## Pt2Cu3 in R-3m
r2SCAN results
reflectance at 450 nm: 58 %
reflectance at 550 nm: 67 %
reflectance at 633 nm: 73 %
reflectance at 650 nm: 73 %

## Ba7Bi2SbO2 in No. 139
r²SCAN+rVV10 results
reflectance at 450 nm: 32 %
reflectance at 550 nm: 33 %
reflectance at 633 nm: 29 %
reflectance at 650 nm: 29 %

## Fr3Sb in No. 194
r²SCAN+rVV10 results
reflectance at 450 nm: 33 %
reflectance at 550 nm: 33 %
reflectance at 633 nm: 27 %
reflectance at 650 nm: 28 %

## La3Pd12Ga in P4/mmm
r2SCAN results
reflectance at 450 nm: 48 %
reflectance at 550 nm: 51 %
reflectance at 633 nm: 49 %
reflectance at 650 nm: 49 %

## CrMnGaC in No. 160
r2SCAN results
reflectance at 450 nm: 51 %
reflectance at 550 nm: 53 %
reflectance at 633 nm: 58 %
reflectance at 650 nm: 56 %

## Sr6RhGa2 in P-62m
r2SCAN results
reflectance at 450 nm: 42 %
reflectance at 550 nm: 54 %
reflectance at 633 nm: 63 %
reflectance at 650 nm: 64 %

## YAu6In2 in No. 12
r2SCAN results
reflectance at 450 nm: 61 %
reflectance at 550 nm: 67 %
reflectance at 633 nm: 71 %
reflectance at 650 nm: 72 %

## AuSb4Te7 in No. 164
r²SCAN+rVV10 results
reflectance at 450 nm: 73 %
reflectance at 550 nm: 67 %
reflectance at 633 nm: 66 %
reflectance at 650 nm: 66 %

## YScMgCo in No. 99
r2SCAN results
reflectance at 450 nm: 54 %
reflectance at 550 nm: 52 %
reflectance at 633 nm: 49 %
reflectance at 650 nm: 49 %

## Mg3Cu4Al2 in C2/m
r2SCAN results
reflectance at 450 nm: 67 %
reflectance at 550 nm: 70 %
reflectance at 633 nm: 70 %
reflectance at 650 nm: 70 %

## La3Ni2In4 in No. 12
r2SCAN results
reflectance at 450 nm: 53 %
reflectance at 550 nm: 56 %
reflectance at 633 nm: 53 %
reflectance at 650 nm: 54 %

## Y5Pd4Al in No. 123
r2SCAN results
reflectance at 450 nm: 42 %
reflectance at 550 nm: 50 %
reflectance at 633 nm: 50 %
reflectance at 650 nm: 51 %

## URu6P4 in No. 187
r2SCAN results
reflectance at 450 nm: 53 %
reflectance at 550 nm: 52 %
reflectance at 633 nm: 52 %
reflectance at 650 nm: 53 %

## NbFeIrPt in No. 119
r2SCAN results
reflectance at 450 nm: 55 %
reflectance at 550 nm: 57 %
reflectance at 633 nm: 56 %
reflectance at 650 nm: 56 %

## MnRu2Ir5 in No. 139
r2SCAN results
reflectance at 450 nm: 71 %
reflectance at 550 nm: 72 %
reflectance at 633 nm: 73 %
reflectance at 650 nm: 73 %

## Mg14GaSn in No. 38
r2SCAN results
reflectance at 450 nm: 88 %
reflectance at 550 nm: 88 %
reflectance at 633 nm: 87 %
reflectance at 650 nm: 87 %

## Li2AgPb in No. 216
r2SCAN results
reflectance at 450 nm: 38 %
reflectance at 550 nm: 11 %
reflectance at 633 nm: 62 %
reflectance at 650 nm: 68 %

## La2Cu3Ga5 in No. 115
r2SCAN results
reflectance at 450 nm: 50 %
reflectance at 550 nm: 53 %
reflectance at 633 nm: 54 %
reflectance at 650 nm: 53 %

## Mn3InC in No. 221
r2SCAN results
reflectance at 450 nm: 44 %
reflectance at 550 nm: 46 %
reflectance at 633 nm: 51 %
reflectance at 650 nm: 53 %

## La3Ni2Si2 in Immm
r2SCAN results
reflectance at 450 nm: 49 %
reflectance at 550 nm: 49 %
reflectance at 633 nm: 52 %
reflectance at 650 nm: 52 %

## Hf3PtAu2Zn3 in No. 189
r2SCAN results
reflectance at 450 nm: 53 %
reflectance at 550 nm: 55 %
reflectance at 633 nm: 53 %
reflectance at 650 nm: 53 %

## Pd5Zn2In in Pbam
r2SCAN results
reflectance at 450 nm: 57 %
reflectance at 550 nm: 64 %
reflectance at 633 nm: 68 %
reflectance at 650 nm: 69 %

## MgTi4Zn5 in P4/mmm
r2SCAN results
reflectance at 450 nm: 56 %
reflectance at 550 nm: 51 %
reflectance at 633 nm: 54 %
reflectance at 650 nm: 55 %

## PaPt5 in No. 216
r2SCAN results
reflectance at 450 nm: 63 %
reflectance at 550 nm: 62 %
reflectance at 633 nm: 66 %
reflectance at 650 nm: 66 %